Simulation summary

With r2SCAN+rVV10, we obtain for the reaction [C5H7O2]* + MoCl5 → Cl* + [C5H7O2]MoCl4* at a full inhibitor layer of acetylacetone (enol) (bound by Hacac → C5H7O2* + ½ H2; 2.7 per nm²) on bare W(110) (1.48 nm² cell) (remark: not checked against measurements; other bonds change too) a ΔE, separated reactants → adsorbed products of -2.00 eV.
With rev-vdW-DF2, we obtain for the reaction CH3NH* → CH2NH* + H* on Si-terminated C54-TiSi2(111) (remark: not checked against measurements) a reaction energy with each species adsorbed separately of 0.29 eV.